{"compound": "the reaction Ir(MeCp)(chd)* → Ir(cyclo[C(CH2)CHCHCHCH])(chd)* + H* on Ir(211) precovered with 7.7 O per nm²", "system": "1.82 nm² cell, chd: 1,3-cyclohexadiene", "method": "rev-vdW-DF2", "remark": "this method missed its lab check on clean surfaces' barriers; it binds differently on the clean surface", "transition-state destabilization relative to the clean surface, both energies referenced to the gas (positive = less stable) [eV]": 2.34}
{"compound": "reaction Co(acac)3* → Co(CH3C(O)CHC(CH2)O)(acac)2* + H* on Co/Si-terminated CoSi(100) precovered with 5.1 Cl per nm²", "system": "1.56 nm² cell, acac: acetylacetonate", "method": "rev-vdW-DF2", "remark": "this method missed its lab check on clean surfaces' barriers; it binds differently on the clean surface", "transition-state destabilization relative to the clean surface, both energies referenced to the gas (positive = less stable) [eV]": 2.49}
{"compound": "reaction SiH3CH3* → CH3* + SiH3* on Si-terminated NbSi2(10-12) precovered with 7.8 CH3 per nm²", "system": "slab cell with a surface area of 1.53 nm²", "method": "rev-vdW-DF2", "remark": "this method missed its lab check on clean surfaces' barriers; the barrier may be far too high, as the path may not begin at the reactant's lowest pose; the surface itself rearranges; the layer rearranges into a higher form than its reference, and a lower one may exist; may include a further rebuilding of the surface; the clean surface was searched harder than the layer; only an estimate, as no saddle converged; it binds differently on the clean surface", "transition-state destabilization relative to the clean surface, both energies referenced to the gas (positive = less stable) [eV]": 0.83}
{"compound": "reaction HCOOH* → HCO* + OH* on Ru(0001) precovered with 1.9 chd per nm²", "system": "1.59 nm² cell, chd: 1,3-cyclohexadiene", "method": "r2SCAN+rVV10//rev-vdW-DF2", "remark": "the same calculation in rev-vdW-DF2 missed its lab check on clean surfaces' barriers; the clean surface's cell may differ in width", "transition-state destabilization relative to the clean surface, both energies referenced to the gas (positive = less stable) [eV]": 0.13}
{"compound": "reaction SiCl4* → SiCl3* + Cl* on Si-terminated PtSi(011) (axes b < a < c) precovered with 17.7 Pt per nm²", "system": "slab cell with a surface area of 1.58 nm²", "method": "optB88-vdW//rev-vdW-DF2", "remark": "the same calculation in rev-vdW-DF2 missed its lab check on clean surfaces' barriers; the saddle is mainly another motion than the bond's breaking; it binds differently on the clean surface", "transition-state destabilization relative to the clean surface, both energies referenced to the gas (positive = less stable) [eV]": -0.52}
{"compound": "Al(CH3CH(CH2)CH3)3* → Al(CH3CH(CH2)CH3)2* + CH3CH(CH2)CH3* on Al/Ni-terminated NiAl(110) with 1.8 CH2CHCH2 nm⁻² preadsorbed", "system": "slab cell with a surface area of 1.64 nm²", "method": "r2SCAN+rVV10//rev-vdW-DF2", "remark": "the same calculation in rev-vdW-DF2 missed its lab check on clean surfaces' barriers; the barrier may be too high, as the path starts above the reactants' lowest state; the saddle has no imaginary mode on a rigid slab; the layer rearranges into a higher form than its reference, and a lower one may exist; the clean surface's value is doubtful", "transition-state destabilization relative to the clean surface, both energies referenced to the gas (positive = less stable) [eV]": 0.35}
{"compound": "dissociation of adsorbed RhCl(PF3)2 into adsorbed Rh(PF3)2 and Cl on O-precovered Rh(211) (7.9 O atoms per nm²)", "system": "slab cell with a surface area of 1.78 nm²", "method": "optB88-vdW//rev-vdW-DF2", "remark": "the same calculation in rev-vdW-DF2 missed its lab check on clean surfaces' barriers; the barrier may be far too high, as the path may not begin at the reactant's lowest pose; the saddle has no imaginary mode on a rigid slab; the layer rearranges into a higher form than its reference, and a lower one may exist; the clean surface's value is doubtful", "transition-state destabilization relative to the clean surface, both energies referenced to the gas (positive = less stable) [eV]": 2.06}
{"compound": "SiH3N(CH3)2* → SiH2N(CH3)2* + H* on tetragonal WSi2(112), Si-terminated, 4.0 N(CH3)2 nm⁻² precoverage", "system": "slab cell with a surface area of 1.24 nm²", "method": "RPBE//rev-vdW-DF2", "remark": "it binds differently on the clean surface", "transition-state destabilization relative to the clean surface, both energies referenced to the gas (positive = less stable) [eV]": 2.30}
{"compound": "reaction Si3H8* + F* → SiH3SiH2SiH2* + HF* on Si-terminated IrSi(011) (axes b < a < c) precovered with 5.1 F per nm²", "system": "slab cell with a surface area of 1.57 nm²", "method": "r2SCAN+rVV10//rev-vdW-DF2", "remark": "the same calculation in rev-vdW-DF2 missed its lab check on clean surfaces' barriers; the barrier may be too high, as the path starts above the reactants' lowest state; the layer rearranges into a higher form than its reference, and a lower one may exist; only an estimate, as no saddle converged; the clean surface's value is doubtful; further bonds break past the saddle", "transition-state destabilization relative to the clean surface, both energies referenced to the gas (positive = less stable) [eV]": 0.35}
{"compound": "reaction Ru(EtCp)2* → Ru(cyclo[C(CHCH3)CHCHCHCH])(EtCp)* + H* on Al-terminated RuAl(100) precovered with 2.5 CH3 per nm²", "system": "slab cell with a surface area of 1.61 nm²", "method": "RPBE//rev-vdW-DF2", "transition-state destabilization relative to the clean surface, both energies referenced to the gas (positive = less stable) [eV]": 0.12}
{"compound": "the reaction Co(CO)3(NO)* → Co(CO)3* + NO* on Si-terminated CoSi2(111) precovered with 5.4 I per nm²", "system": "1.12 nm² cell", "method": "r2SCAN+rVV10//rev-vdW-DF2", "remark": "the same calculation in rev-vdW-DF2 missed its lab check on clean surfaces' barriers; the clean surface's value is doubtful; only an estimate, as no saddle converged", "transition-state destabilization relative to the clean surface, both energies referenced to the gas (positive = less stable) [eV]": 0.73}
{"compound": "reaction Cu(P(CH3)3)(acac)* → Cu(CH3C(O)CHC(CH2)O)(P(CH3)3)* + H* on Al-terminated θ-CuAl2(001) precovered with 1.6 acac per nm²", "system": "1.83 nm² cell, acac: acetylacetonate", "method": "RPBE//rev-vdW-DF2", "remark": "the surface itself rearranges", "transition-state destabilization relative to the clean surface, both energies referenced to the gas (positive = less stable) [eV]": 0.72}
{"compound": "reaction Ti(N(CH3)2)2Cl2* → Ti(CH3NCH2)(N(CH3)2)Cl2* + H* on Si-terminated C54-TiSi2(111) precovered with 5.1 I per nm²", "system": "slab cell with a surface area of 1.36 nm²", "method": "r2SCAN+rVV10//rev-vdW-DF2", "remark": "the same calculation in rev-vdW-DF2 missed its lab check on clean surfaces' barriers; it binds differently on the clean surface", "transition-state destabilization relative to the clean surface, both energies referenced to the gas (positive = less stable) [eV]": 1.19}
{"compound": "decomposition of Al(CH3)3* to Al(CH3)2* + CH3* on the (110) face of RhAl terminated by both aluminum and rhodium and carrying 15.8 Al adatoms per square nanometer", "system": "slab cell with a surface area of 1.01 nm²", "method": "rev-vdW-DF2", "remark": "this method missed its lab check on clean surfaces' barriers; the surface itself rearranges; the clean surface's value is doubtful", "transition-state destabilization relative to the clean surface, both energies referenced to the gas (positive = less stable) [eV]": 0.43}
{"compound": "reaction Si2Cl6* → 2 SiCl3* on Si-terminated tetragonal MoSi2(112) precovered with 1.8 C6H6 per nm²", "system": "slab cell with a surface area of 1.65 nm²", "method": "rev-vdW-DF2", "remark": "this method missed its lab check on clean surfaces' barriers; the clean surface's value is doubtful; only an estimate, as no saddle converged; the clean surface's cell may differ in width; further bonds break past the saddle", "transition-state destabilization relative to the clean surface, both energies referenced to the gas (positive = less stable) [eV]": 0.38}
{"compound": "the reaction MoCp(CO)2(NO)* + O* → Mo(cyclo[CCHCHCHCH])(CO)2(NO)* + OH* on Mo(110) precovered with 4.6 O per nm²", "system": "1.75 nm² cell", "method": "rev-vdW-DF2", "remark": "this method missed its lab check on clean surfaces' barriers; the barrier may be too high, as the path starts above the reactants' lowest state; the clean surface's cell may differ in width", "transition-state destabilization relative to the clean surface, both energies referenced to the gas (positive = less stable) [eV]": 0.65}
{"compound": "bond scission in Ta(CH3)3Cl2* to give Ta(CH3)2Cl2* and CH3* on Si-terminated TaSi2(10-12) with a pre-existing H adlayer of 13.8 atoms per nm²", "system": "slab cell with a surface area of 1.53 nm²", "method": "optB88-vdW//rev-vdW-DF2", "remark": "the same calculation in rev-vdW-DF2 missed its lab check on clean surfaces' barriers; the surface itself rearranges; it binds differently on the clean surface", "transition-state destabilization relative to the clean surface, both energies referenced to the gas (positive = less stable) [eV]": 1.07}
{"compound": "the reaction TiCl4* → TiCl3* + Cl* on Al-terminated Al3Ti(110) precovered with 5.7 C2H5 per nm²", "system": "1.4 nm² cell", "method": "RPBE//rev-vdW-DF2", "remark": "the program warned about an electronic state; the layer rearranges into a higher form than its reference, and a lower one may exist; only an estimate, as no saddle converged; it binds differently on the clean surface", "transition-state destabilization relative to the clean surface, both energies referenced to the gas (positive = less stable) [eV]": 2.92}
{"compound": "elementary step SiH3CH3(ads) → CH3(ads) + SiH3(ads) on MnP-structured RhSi(011) (cell axes b < a < c) terminated by Si, at Si precoverage of 12.6 nm⁻²", "system": "slab cell with a surface area of 1.58 nm²", "method": "rev-vdW-DF2", "remark": "this method missed its lab check on clean surfaces' barriers; the search may have missed a lower arrangement of the layer; it binds differently on the clean surface", "transition-state destabilization relative to the clean surface, both energies referenced to the gas (positive = less stable) [eV]": -0.16}
{"compound": "Si3H8(a) → SiH3SiHSiH3(a) + H(a) on Si-terminated Mo3Si(110) predosed to a coverage of 17.0 O atoms/nm²", "system": "slab cell with a surface area of 1.35 nm²", "method": "r2SCAN+rVV10//rev-vdW-DF2", "remark": "the same calculation in rev-vdW-DF2 missed its lab check on clean surfaces' barriers; the layer has a lower arrangement that the search missed; the saddle has no imaginary mode on a rigid slab; the surface itself rearranges; counts from the reactant's rearranged layer; the top may be too high, as its layer is in a higher form than the reactant's; the search may have missed a lower arrangement of the layer; may include a further rebuilding of the surface; it binds differently on the clean surface", "transition-state destabilization relative to the clean surface, both energies referenced to the gas (positive = less stable) [eV]": 2.57}
{"compound": "reaction AlH3(N(CH3)3)* → AlH2(N(CH3)3)* + H* on Al/Ir-terminated IrAl(110) precovered with 9.8 F per nm²", "system": "slab cell with a surface area of 1.02 nm²", "method": "r2SCAN+rVV10//rev-vdW-DF2", "remark": "the same calculation in rev-vdW-DF2 missed its lab check on clean surfaces' barriers; the layer has a lower arrangement that the search missed; the surface itself rearranges; counts from the reactant's rearranged layer; the top may be too high, as its layer is in a higher form than the reactant's; the search may have missed a lower arrangement of the layer; may include a further rebuilding of the surface; the clean surface's value is doubtful", "transition-state destabilization relative to the clean surface, both energies referenced to the gas (positive = less stable) [eV]": -0.93}
{"compound": "the reaction Ni(CH2CHCH2)(Cp)* → Ni(CH2CHCH)(Cp)* + H* on Ni-terminated δ-Ni2Si(100) (axes b < a < c) precovered with 7.6 H per nm²", "system": "1.05 nm² cell", "method": "optB88-vdW//rev-vdW-DF2", "remark": "the same calculation in rev-vdW-DF2 missed its lab check on clean surfaces' barriers; the barrier may be too high, as the path starts above the reactants' lowest state; the layer rearranges into a higher form than its reference, and a lower one may exist; it binds differently on the clean surface", "transition-state destabilization relative to the clean surface, both energies referenced to the gas (positive = less stable) [eV]": 1.86}
{"compound": "bond scission in CH2C(CH2)NCHC* giving CH2C(CH2)N* and CHC* on the Si-terminated (111) facet of NiSi2 bearing 15.6 Si adatoms per nm²", "system": "slab cell with a surface area of 1.15 nm²", "method": "RPBE//rev-vdW-DF2", "remark": "the barrier may be too high, as the path starts above the reactants' lowest state; the surface itself rearranges", "transition-state destabilization relative to the clean surface, both energies referenced to the gas (positive = less stable) [eV]": 0.52}